Computed values

1. cubic BiSi₃ (bismuth silicide) (Im3̄m): revPBE (remark: doubtful: it includes the strain energy of another functional's geometry) mixing enthalpy (reference states: Si and Bi, both in space group Pm3̄m) 341.4 meV/atom